The reaction O(surface) + Br2(g) → 2 Br(surface) + 1/2 O2(g) on initially bare amorphous InGaZnO₄ slab with 6.0 O/nm² removed and 2 Br added in place of each (1.16 nm² cell) was studied in r²SCAN+rVV10 (remark: not checked against measurements; a rebuilt layer, which a real surface needn't reach; one patch of a glass that a learned potential made), where its avg. reaction energy, zero to current coverage equals -0.86 eV.

Within rev-vdW-DF2//r²SCAN+rVV10, the reaction O(surface) + F2(g) → 2 F(surface) + 1/2 O2(g) on initially bare wurtzite ZnO(101̄0) with 6.0 O per 100 Å² each replaced by 2 F (1.34 nm² cell) (remark: not checked against measurements) is found to have an avg. reaction energy, zero to current coverage of -4.50 eV.

Within r²SCAN+rVV10, the reaction HBr(g) → Br(surface) + 1/2 H2(g) on Br-adsorbed Si(100) (θ = 3.4 Br/nm², clean starting surface: p(2×2), buckled dimers) (1.18 nm² cell) (remark: this method missed its lab check on metals) is found to have an avg. reaction energy, zero to current coverage of -1.95 eV.

The reaction H(g) → H(surface) on initially unpassivated RuAl(110) with hydrogen adsorbed to an areal density of 1.0 atoms/nm² (1.00 nm² cell) was studied in rev-vdW-DF2//r²SCAN+rVV10 (remark: r2SCAN+rVV10 missed its lab check; r2SCAN+rVV10's magnetism here may be an artefact), where its avg. reaction energy, zero to current coverage equals -3.07 eV.

Within r²SCAN+rVV10, the reaction HCl(g) → Cl(surface) + 1/2 H2(g) on initially bare Pt(110), after adsorbing 2.3 Cl per nm² (0.87 nm² cell) (remark: this method missed its lab check; its electronic state is in doubt; r2SCAN+rVV10's magnetism here may be an artefact) is found to have an avg. reaction energy, zero to current coverage of -1.23 eV.

Within r²SCAN+rVV10, the reaction 1/2 F2(g) → F(surface) on initially unpassivated AlN(101̄0) with fluorine adsorbed to an areal density of 6.5 atoms/nm² (0.93 nm² cell) (remark: not checked against measurements; a rebuilt layer, which a real surface needn't reach) is found to have an avg. reaction energy, zero to current coverage of -4.41 eV and an avg. reaction energy, initial coverage 4.3 nm⁻², final coverage as stated of -4.70 eV.

Within RPBE//r²SCAN+rVV10, the reaction 1/2 H2(g) → H(surface) on H adsorbed on clean Pd(111), coverage 22.9 nm⁻² (0.79 nm² cell) (remark: r2SCAN+rVV10 missed its lab check; its electronic state is in doubt; r2SCAN+rVV10's magnetism here may be an artefact) is found to have an avg. reaction energy, zero to current coverage of -0.18 eV and an avg. reaction energy, initial coverage 15.3 nm⁻², final coverage as stated of 0.06 eV.

Within r²SCAN+rVV10, the reaction S(g) → S(surface) on initially bare NiAl(110), after adsorbing 13.0 S per nm² (0.92 nm² cell) (remark: this method missed its lab check; a rebuilt layer, which a real surface needn't reach) is found to have an avg. reaction energy, zero to current coverage of -4.40 eV.

The reaction HF(g) → HF(surface, split or whole) on β-Si3N4(0001) with 6.0 F and 6.0 NH per nm², after adsorbing 4.0 HF per nm² (1.50 nm² cell) was studied in r²SCAN+rVV10 (remark: not checked against measurements; a rebuilt layer, which a real surface needn't reach), where its avg. reaction energy, zero to current coverage equals -0.97 eV and its avg. reaction energy, initial coverage 2.7 nm⁻², final coverage as stated equals -0.84 eV.

The reaction HCl(g) → HCl(surface, split or whole) on SiO₂(0001) (α-quartz, 9.7 geminal silanols per nm² as prepared) after adsorption of HCl to a coverage of 4.2 per nm² (1.44 nm² cell) was studied in (RPA+rSE)@PBEsol//r²SCAN+rVV10 (remark: not checked against measurements), where its avg. reaction energy, zero to current coverage equals -0.22 eV.

Within rev-vdW-DF2//r²SCAN+rVV10, the reaction O(surface) + 2 HCl(g) → 2 Cl(surface) + H2O(g) on NiO(100), starting from the clean surface, with 0.7 O per nm² each exchanged for 2 Cl (1.38 nm² cell) (remark: not checked against measurements) is found to have an avg. reaction energy, zero to current coverage of -1.48 eV.

Within RPBE//r²SCAN+rVV10, the reaction 1/2 I2(g) → I(surface) on I adsorbed on clean Al(111), coverage 4.8 nm⁻² (0.83 nm² cell) (remark: r2SCAN+rVV10 missed its lab check) is found to have an avg. reaction energy, zero to current coverage of -0.97 eV and an avg. reaction energy, initial coverage 3.6 nm⁻², final coverage as stated of -0.82 eV.

The reaction HF(g) → HF(surface, split or whole) on clean (110) surface of rutile-phase TiO₂ following HF adsorption to a coverage of 5.2 molecules/nm² (1.15 nm² cell) was studied in r²SCAN+rVV10 (remark: not checked against measurements; a rebuilt layer, which a real surface needn't reach; sensitive to the slab's thickness), where its avg. reaction energy, zero to current coverage equals -1.54 eV and its avg. reaction energy, initial coverage 3.5 nm⁻², final coverage as stated equals -1.36 eV.

Within (RPA+rSE)@PBEsol//r²SCAN+rVV10, the reaction O(surface) + 2 HF(g) → 2 F(surface) + H2O(g) on rearranged bare β-Ga₂O₃(010) after 2-for-1 replacement of oxygen by fluorine (5.1 O replaced per nm²) (1.37 nm² cell) (remark: not checked against measurements; a rebuilt layer, which a real surface needn't reach) is found to have an avg. reaction energy, zero to current coverage of -2.21 eV.

The reaction Cl(g) → Cl(surface) on rearranged form of bare C54-TiSi2(001), after adsorbing 7.7 Cl per nm² (1.57 nm² cell) was studied in rev-vdW-DF2//r²SCAN+rVV10 (remark: not checked against measurements; a rebuilt layer, which a real surface needn't reach), where its avg. reaction energy, zero to current coverage equals -3.76 eV.

The reaction H2O(g) → O(surface) + H2(g) on O adsorbed on clean Rh(100), coverage 3.5 nm⁻² (1.15 nm² cell) was studied in rev-vdW-DF2//r²SCAN+rVV10 (remark: r2SCAN+rVV10 missed its lab check), where its avg. reaction energy, zero to current coverage equals 0.22 eV.